At the r2SCAN level, LiBaLuO3 (Cmcm) shows a nearest neighbours (Li–O) of 1.88 Å, a nearest neighbours (Lu–O) of 2.22 Å and a nearest neighbours (Ba–O) of 2.75 Å.

According to r2SCAN, GdDyCu2O4 (P-3m1) has a nearest neighbours (Cu–O) of 1.81 Å, a nearest neighbours (Dy–O) of 2.29 Å and a nearest neighbours (Gd–O) of 2.31 Å.

At the r2SCAN+rVV10 level, KNa2TlCl4 (P2/m) shows a nearest neighbours (Na–Cl) of 2.81 Å, a nearest neighbours (K–Cl) of 3.10 Å and a nearest neighbours (Tl–Cl) of 3.13 Å.

According to r2SCAN, Mg6ZnIn2 (P-62m) has a nearest neighbours (Mg–Zn) of 2.75 Å and a nearest neighbours (Mg–In) of 3.00 Å.